Calculated properties

r2SCAN+rVV10 run on NF3 on an unpassivated Si(100) wafer surface, p(2×2) with buckled dimers, molecular adsorption, coverage 0.85 nm⁻² (remark: at best metastable, as a reacted form is lower in r2SCAN+rVV10) finished: net atoms-in-molecules (Bader) charge on the adsorbate = -0.07 e, vacuum level shift ΔE_vac due to adsorption = -0.31 eV
r2SCAN+rVV10 run on Ru(EtCp)2 adsorbed on bare monoclinic HfO2(-111), molecular adsorption, coverage 0.76 nm⁻² finished: net atoms-in-molecules (Bader) charge on the adsorbate = 0.04 e, vacuum level shift ΔE_vac due to adsorption = -0.76 eV
r2SCAN+rVV10 run on SrCp2 adsorbed on hydroxylated α-Al2O3(0001), with 15.3 bridging OH per nm², coverage 0.73 per nm², intact finished: net atoms-in-molecules (Bader) charge on the adsorbate = 0.03 e, vacuum level shift ΔE_vac due to adsorption = 1.57 eV
r2SCAN+rVV10 run on InMe3 adsorbed on bare C54-TiSi2(001), molecular adsorption, coverage 0.64 nm⁻² (remark: the thin slab distorts; the surface is metastable, as it has a lower form; at best metastable, as a reacted form is lower in r2SCAN+rVV10) finished: net atoms-in-molecules (Bader) charge on the adsorbate = -0.35 e, Δφ upon adsorption = 0.10 eV
r2SCAN+rVV10 run on atomic F adsorbed on clean Ru(10-10), 1.09 adsorbates per nm² finished: net atoms-in-molecules (Bader) charge on the adsorbate = -0.65 e, Δφ upon adsorption = 0.32 eV, absolute Hirshfeld spin moment of the adsorbate = 0.00 μB
rev-vdW-DF2 run on CCHO* on Mo(321) finished: net QTAIM charge on the adsorbate = -1.62 e, work function shift on adsorption at 1 adsorbate per 1.11 nm² = 0.06 eV, ω_max of the adsorbate (harmonic) = 2991 cm^-1
r2SCAN+rVV10 run on BI3 on unpassivated, bare Cu(111), molecular adsorption, coverage 1.14 nm⁻² (remark: at best metastable, as a reacted form is lower in r2SCAN+rVV10) finished: net atoms-in-molecules (Bader) charge on the adsorbate = -0.50 e, Δφ upon adsorption = -0.72 eV
rev-vdW-DF2 run on CH2CNCH2 adsorbed on Ni/Si-terminated NiSi(111) (remark: the surface itself rearranges) finished: net QTAIM charge on the adsorbate = -1.81 e, work function shift on adsorption at 1 adsorbate per 1.16 nm² = -0.53 eV, ω_max of the adsorbate (harmonic) = 3050 cm^-1